Calculated properties

Task: estimate the rev-vdW-DF2 result for the band of the symmetric N-C stretch of CH3 bonded to N (mixed with the rock of CH3 bonded to N; Si-N stretch of N bonded to two C and Si; the higher in wavenumber of 2 such; one mode per cell) at the reacting site after the step O-H* + SiMe2(NMe2)2 → O-SiMe(NMe2)2* + CH4 on low-cristobalite SiO2(101) (single-silanol coverage: 4.9 nm⁻²) (1.6 nm² supercell) (remark: the product may have lower forms).
Answer: mean length of the stretching bonds 1.455 Å